Compound & Symmetry & Theory & Volume [Å³ per atom] \\
\hline
Mg2Dy3CrS8 & R-3m & PBE & 23.4 \\
hexagonal TiSeTe & P-6m2 & rev-vdW-DF2 & 24.4 \\